compound; system; method; calculated minimum vertical band gap [eV]; experiment
GaN; +3% biaxial strain parallel to (0001), zero out-of-plane strain; GW (G₀W₀@PBE); 2.226; unstrained GaN (2H, P63mc): band gap = 3.4 eV